Calculated properties

crystal & symmetry & theory & result \\
\hline
YRu$_{3}$P$_{4}$ & P2$_{1}$/c & r2SCAN+rVV10 & average volume per atom 15.2 Å^3/atom \\
YNiNbO$_{5}$ & Pc & r2SCAN+U & theoretical density 5.58 g/cm³ \\
W$_{3}$O$_{5}$ & P$\bar{1}$ & r²SCAN & average volume per atom 12.1 Å^3/atom \\
Pd$_{6}$Sn$_{2}$Ge & P$\bar{6}$2m & r²SCAN & ΔH$_{f}$ -0.55 eV per atom \\
ScTi3Mn8 & R3m & PBEsol & ΔH$_{f}$ -0.21 eV per atom \\
GaCrGeS5 & P1 & r2SCAN+rVV10 & ΔH$_{f}$ -0.73 eV per atom \\
AuTaSe & C2/m & PET-MAD, harmonic, on a structure that the potential relaxed and DFT didn't & MLIP-predicted lowest ω$_{opt}$(Γ) (< 0 if imaginary) 3 cm^-1; ω$_{max}$(Γ) (MLIP, no LO-TO splitting) 275 cm^-1; MLIP-predicted frequency of the softest cell-doubling mode (negative for an unstable mode) -57 cm^-1; frequency of the most unstable phonon mode with a machine-learned interatomic potential (negative, or 0 if all modes are stable) -57 cm^-1; highest phonon frequency from a machine-learned interatomic potential 281 cm^-1 \\
Y$_{7}$B$_{3}$ & Cmcm & r²SCAN & net magnetic moment μ 0.00 μ_B/atom \\